Calculated properties

We ran r2SCAN+rVV10 on CsRbPdBr4 (Pmmm, orthorhombic) and found that its closest Pd–Br contact distance is 2.46 Å, its closest Rb–Br contact distance is 3.49 Å and its closest Cs–Br contact distance is 3.62 Å.
When Ca5GeSb2 (Pnma, orthorhombic) is calculated with r2SCAN+rVV10, the closest Ca–Ge contact distance is 2.91 Å and the closest Ca–Sb contact distance is 3.23 Å.
We ran r2SCAN+rVV10 on BaPdBiSb (Cmcm, orthorhombic) and found that its closest Pd–Sb contact distance is 2.63 Å, its closest Pd–Bi contact distance is 2.81 Å and its closest Ba–Sb contact distance is 3.69 Å.
When YAgHg2F8 (I422) is calculated with r²SCAN, the closest Y–F contact distance is 2.29 Å, the closest Hg–F contact distance is 2.30 Å and the closest Ag–F contact distance is 2.51 Å.
We ran r²SCAN on CuAgZnAl (P4mm, tetragonal) and found that its closest Cu–Al contact distance is 2.54 Å, its closest Cu–Zn contact distance is 2.54 Å and its closest Ag–Zn contact distance is 2.75 Å.
We ran r²SCAN on RaZn2P2 (I4/mmm, tetragonal) and found that its closest Zn–P contact distance is 2.47 Å and its closest Ra–P contact distance is 3.47 Å.
When Pr2NiGa12 (P4/nbm, tetragonal) is calculated with r²SCAN, the nearest-neighbour spacing d(Ga–Ga) is 2.45 Å, the closest Ni–Ga contact distance is 2.48 Å and the closest Pr–Ga contact distance is 3.16 Å.
We ran r2SCAN+U on Ba2Cu2P2Te2O13 (C2/c, monoclinic) and found that its closest P–O contact distance is 1.52 Å, its closest Te–O contact distance is 1.86 Å, its closest Cu–O contact distance is 1.92 Å and its closest Ba–O contact distance is 2.70 Å.
We ran r2SCAN+rVV10 on SbSF (Pnma, orthorhombic) and found that its closest Sb–F contact distance is 2.29 Å and its closest Sb–S contact distance is 2.50 Å.
We ran r2SCAN+rVV10 on K3La2CeSe6 (C2/m) and found that its closest Ce–Se contact distance is 3.00 Å, its closest La–Se contact distance is 3.02 Å and its closest K–Se contact distance is 3.32 Å.
When Cs2SnAs2 (Ibam, orthorhombic) is calculated with r2SCAN+rVV10, the closest Sn–As contact distance is 2.64 Å and the closest Cs–As contact distance is 3.74 Å.
When LaPt5 (P6/mmm, hexagonal) is calculated with r²SCAN, the nearest-neighbour spacing d(Pt–Pt) is 2.70 Å and the closest La–Pt contact distance is 3.13 Å.